Calculated properties

We ran rev-vdW-DF2 on substitutional Hf on one Al site 2.9 Å below the Al-terminated NiAl(100) surface and found that its vertical position of Hf above the clean surface's outermost atoms is -2.80 Å, its Hf offset from the lattice site is 0.06 Å, its Hf–Ni nearest-neighbour distance is 2.57 Å, its Hf–Al nearest-neighbour distance is 2.92 Å, its QTAIM charge of Hf is 1.31 e and its maximum atomic displacement d_max in the host is 0.15 Å.

We ran rev-vdW-DF2 on a single Hf-for-Al substitution in the surface plane of RuAl(110) with mixed Al/Ru termination and found that its vertical position of Hf above the clean surface's outermost atoms is 0.14 Å, its Hf offset from the lattice site is 0.14 Å, its Hf–Ru nearest-neighbour distance is 2.65 Å, its Hf–Al nearest-neighbour distance is 3.03 Å, its QTAIM charge of Hf is 1.26 e and its maximum atomic displacement d_max in the host is 0.08 Å.